Q: What does r2SCAN + T-matrix and Boltzmann transport give for a Mg interstitial defect in germanium (Ge) (q = +2, defect density 1×10²⁰ cm⁻³, RTA at 300 K, without phonon-carrier scattering) (remark: this method missed its lab check on dopants that give free carriers)?
A: The frequency at which the cumulative κL reaches 50% of its total is 1.3 THz and the phonon mean free path Λ corresponding to a normalized cumulative thermal conductivity of 50% is 590 nm.